Calculated properties

transition-state theory on rev-vdW-DF2//r2SCAN+rVV10 predicts that butanal adsorbed on bare Co(0001) (0.84 nm² cell, gas at 10 Pa) (remark: this method missed its lab check on desorption) has a common logarithm of the fraction of sites occupied by the intact molecule at equilibrium at 250 °C, disregarding reactions of -4.5. rev-vdW-DF2 predicts that the reaction cyclo[C(CH2CH3)CH2CH2CHCH]* → EtCpH* + H* on Si-terminated CoSi2(111) (EtCpH: 1-ethylcyclopentadiene) (remark: not checked against measurements) has an energy change of the surface reaction, each species adsorbed on its own of 0.14 eV. HSE06 ΔSCF on r2SCAN+rVV10 geometries predicts that a Hf atom (in C9H17HfN2; bonded to 2 N and 5 C, and to 2 Si of the surface) of the adsorbed product of the step HfCp(NMe2)3 → Hf(C5H5)(NMe2)2* + NMe2* on clean Si(100)-p(2×2) surface with asymmetric dimers (coverage 0.85 per nm²) (remark: its lab check passed, but had no case like this; its calibration, in a metal, may not carry over; the product may have lower forms; less sure, as electrons probably drifted into a level that the hole pulls down; less sure for a transition metal in a compound) has a Hf 4f7/2 core ionization energy (relative to the vacuum level of the surface with no adsorbate, calibrated using one experimental peak) of 21.02 eV. r2SCAN predicts that a Ga atom (bonded to 4 O; 3.89 Å from the defect) at an O vacancy holding one H (charge +1; as H on metal; the missing O was bonded to 1 In and 2 Ga; nearest metals Ga at 1.7 Å, In at 2.2 Å, Ga at 2.5 Å, Zn at 3.0 Å and Ga at 3.5 Å) in InGaZnO4 (amorphous, low density, 5.53 g/cm³) (remark: such values missed their lab check; a learned potential made the glass) has a ⁷¹Ga quadrupolar coupling constant C_Q of -10.3 MHz and an electric field gradient asymmetry parameter of 0.45.